With r2SCAN+rVV10, we obtain for Ni2RuCo2Si10 in Imm2, orthorhombic (remark: doubtful: it includes the strain energy of another functional's geometry) a formation energy referenced to the Immm phases of Co3Ni2Si10 and Ru3Ni2Si10 of 6.958 meV atom⁻¹.
Calculations on Ni2Ru2CoSi10 in Imm2, orthorhombic with optB88-vdW (remark: doubtful: it includes the strain energy of another functional's geometry) yield a formation energy referenced to the Immm phases of Co3Ni2Si10 and Ru3Ni2Si10 of 2.352 meV atom⁻¹.